1. HfO2 in Pca21, Mg on Hf's site next to Sc on Hf's site, charge 0, spin 1/2, about C1 symmetry, nucleus: O with 3 Hf at 2.05 to 2.26 Å, 2.48 Å from the atom with the most spin: DD-PBE0 on HSE06 geometries (remark: a lower, rearranged state exists; the electron may be partly the host's own; the sign means little, as η is near 1) quadrupole coupling eQVzz/h of ¹⁷O 2.28 MHz
2. α-Al2O3 in #167, Re-on-Al substitution, charge +2, spin 1, about C1 symmetry, nucleus: O with 1 Re at 1.90 Å and 3 Al at 1.90 to 2.11 Å, 1.9 Å from the atom with the most spin: HSE06 (remark: the sign means little, as η is near 1) quadrupole coupling eQVzz/h of ¹⁷O 3.02 MHz, field-gradient asymmetry η 0.90
3. monoclinic ZrO2 in P21/c, Ga on Zr's site next to Ga on Zr's site, charge -1, spin 1/2, about C1 symmetry, nucleus: O with 1 Ga at 1.91 Å and 2 Zr at 2.10 to 2.13 Å, 2.77 Å from the atom with the most spin: r2SCAN on HSE06 geometries (remark: this charge is never the stable one) quadrupole coupling eQVzz/h of ¹⁷O -3.29 MHz, net spin on the atom (in its Voronoi cell) 0.019 electrons
4. rutile TiO2 in #136, pair made of a F-on-O substitution and a F-on-O substitution, charge 0, spin 1, about C2 symmetry, nucleus: O with 3 Ti at 1.87 to 2.02 Å, 2.02 Å from the atom with the most spin, mean of 2 alike: DD-PBE0 on HSE06 geometries (remark: the sign means little, as η is near 1) quadrupole coupling eQVzz/h of ¹⁷O 1.17 MHz